First-principles data

r²SCAN+rVV10 gives the reaction Mg-O + H2 → Mg-H + H-O of one molecule with one Mg-O bond in amorphous MgSiO3 network (at one 2.01 Å bond picked for a low transition state, with the attacked Mg bonded to 4 O, and the leaving O to 1 Si and 3 Mg at angles of 88°, 91° and 122° to the bond, at the transition state) (remark: a learned potential made the glass; other bonds change too; a higher saddle may lie on the way) a Bader charge of the attacked Mg of 1.68 e, a Bader charge of the leaving O of -1.51 e, a Bader charge of the molecule's attacking H of -0.76 e and a Bader charge of the transferred H of 0.63 e.